Computed values

Compound, Symmetry, Functional, Remark, Highest polar longitudinal frequency [cm-1]
Na2B12H12, P21/c, r²SCAN, -, 2593
CaCuScSe3, P21/m, r²SCAN, -, 289
Ag5Ni2F12, C2/m, r2SCAN+U and HSE06, -, 478
Cs2NaVF6, C2/m, r2SCAN+U and HSE06, -, 562
Cs3BP2, C2/c, r2SCAN and r2SCAN+rVV10, -, 1169
Ga2AlAsTe3, Cm, r2SCAN and r2SCAN+rVV10, -, 377
PdGeSeS2, C2/m, r2SCAN and r2SCAN+rVV10, -, 416
Sr2MgTeO6, C2/m, r²SCAN, -, 774
defect chalcopyrite HgGa2S4, -, r²SCAN, -, 387
Ca4SbAsO, I4mm, r²SCAN, -, 422
Ba4Mn3HfO12, R-3m, r2SCAN+U and HSE06, -, 745
MnH2P2O7, C2/c, r2SCAN+U and HSE06, -, 2963
Al(TeO3)F, P21/c, r²SCAN, -, 836
Ca2RuH6, Fm-3m, r²SCAN, -, 1647
Ca6ZrO8, Fm-3m, r²SCAN, -, 597
Ag2HgGeTe3S, Cm, r2SCAN and r2SCAN+rVV10, -, 375
double perovskite LiLa2OsO6, -, r2SCAN and HSE06, -, 684
Th2O(PO4)2, Cmce, r²SCAN, -, 1223
ZnGaAlTe4, I-4, r2SCAN and r2SCAN+rVV10, -, 327
NaTl2MoF6, Fm-3m, r2SCAN+U and HSE06, -, 520
CaHfGeO5, C2/c, r²SCAN, has imaginary modes, 843
Ba3SrNb2O9, P63/m, r²SCAN, -, 786
Ca4Bi2O9, P-3c1, r²SCAN, -, 611
PdO2, Pnnm, r²SCAN, -, 694